DFT results

Within SevenNet-0+D3(BJ) (machine-learned potential), BIn₆Sb₇ [R3] (remark: without LO-TO splitting) is found to have a highest phonon wavenumber at q = 0 (without LO–TO splitting) of 480 cm^-1.

FeLa [Cmcm] was studied in MACE-MPA-0 (machine-learned potential) (remark: without LO-TO splitting), where its highest phonon wavenumber at q = 0 (without LO–TO splitting) equals 140 cm^-1.

Within SevenNet-0 (machine-learned potential), Pb₃S₂Te [P6₃mc] (remark: without LO-TO splitting) is found to have a highest phonon wavenumber at q = 0 (without LO–TO splitting) of 217 cm^-1.

CoNb₂Sb [P2₁/m] was studied in HSE06 (remark: doubtful; without LO-TO splitting), where its highest phonon wavenumber at q = 0 (without LO–TO splitting) equals 273 cm^-1.

La₄OTl₂ [I4/mmm] was studied in MACE-MPA-0 (machine-learned potential) (remark: without LO-TO splitting), where its highest phonon wavenumber at q = 0 (without LO–TO splitting) equals 245 cm^-1.

Within rVV10, C₄H₅BrClN₃ [P1̄] (external pressure of 1.5 GPa) (remark: without LO-TO splitting) is found to have a highest phonon wavenumber at q = 0 (without LO–TO splitting) of 3397 cm^-1.

Pd4Cu5 [C2/m] was studied in PET-MAD-S 1.6 (machine-learned potential) (remark: without LO-TO splitting), where its highest phonon wavenumber at q = 0 (without LO–TO splitting) equals 232 cm^-1.

Within PBEsol, Mg₂PdPt₉ [P4/mmm] (remark: without LO-TO splitting) is found to have a highest phonon wavenumber at q = 0 (without LO–TO splitting) of 296 cm^-1.

C15 Co₂Zr (+1.5% biaxial strain in (001), no Poisson relaxation) was studied in PBEsol (remark: without LO-TO splitting), where its highest phonon wavenumber at q = 0 (without LO–TO splitting) equals 290 cm^-1.

Within SevenNet-0 (machine-learned potential), AgCuNi₆ [C2/m] (remark: without LO-TO splitting) is found to have a highest phonon wavenumber at q = 0 (without LO–TO splitting) of 248 cm^-1.

CoNi₄Pd₄ [I4/mmm] was studied in EAM (force field) (remark: without LO-TO splitting), where its highest phonon wavenumber at q = 0 (without LO–TO splitting) equals 244 cm^-1.

Nb₄Ta₅ [Fmmm] was studied in PET-OMAD-S (machine-learned potential) (remark: without LO-TO splitting), where its highest phonon wavenumber at q = 0 (without LO–TO splitting) equals 167 cm^-1.

Within PET-MAD-S 1.6 (machine-learned potential), Ag₃Cu₅ [Cm] (remark: without LO-TO splitting) is found to have a highest phonon wavenumber at q = 0 (without LO–TO splitting) of 235 cm^-1.

Pd3CoPtNi5 [Pm] was studied in EAM (force field) (remark: without LO-TO splitting), where its highest phonon wavenumber at q = 0 (without LO–TO splitting) equals 271 cm^-1.

Within PBEsol, CaLaNi₂Si₄ [Amm2] (remark: without LO-TO splitting) is found to have a highest phonon wavenumber at q = 0 (without LO–TO splitting) of 397 cm^-1.

BNi₄Pb [P4/mmm] was studied in optB88-vdW (remark: without LO-TO splitting), where its highest phonon wavenumber at q = 0 (without LO–TO splitting) equals 485 cm^-1.

Co₆Si₅Ti [Cmmm] was studied in PBEsol (remark: without LO-TO splitting), where its highest phonon wavenumber at q = 0 (without LO–TO splitting) equals 423 cm^-1.

Cs₂MgSe₃SiTe [Cm] was studied in PET-OMat-S (machine-learned potential) (remark: without LO-TO splitting), where its highest phonon wavenumber at q = 0 (without LO–TO splitting) equals 390 cm^-1.

Within PBEsol, Co₅Hf [F4̄3m] (remark: without LO-TO splitting) is found to have a highest phonon wavenumber at q = 0 (without LO–TO splitting) of 386 cm^-1.

Within PBEsol, Sr2Ni3ZnGa4 [P-4m2] (remark: without LO-TO splitting) is found to have a highest phonon wavenumber at q = 0 (without LO–TO splitting) of 217 cm^-1.

MoNbS₆W [P3m1] was studied in HSE06+D3(BJ) (remark: without LO-TO splitting), where its highest phonon wavenumber at q = 0 (without LO–TO splitting) equals 489 cm^-1.

Al₂CoFeMn₂Ni₂ [P4̄m2] was studied in PBEsol (remark: without LO-TO splitting), where its highest phonon wavenumber at q = 0 (without LO–TO splitting) equals 363 cm^-1.

Ag₂BiSn [P3m1] was studied in SevenNet-l3i5 (machine-learned potential) (remark: without LO-TO splitting), where its highest phonon wavenumber at q = 0 (without LO–TO splitting) equals 165 cm^-1.

Within MACE-MPA-0+D3(BJ) (machine-learned potential), C₆H₁₆Cu₂N₂O₁₂ [P1̄] (external pressure of 1.5 GPa) (remark: without LO-TO splitting) is found to have a highest phonon wavenumber at q = 0 (without LO–TO splitting) of 3350 cm^-1.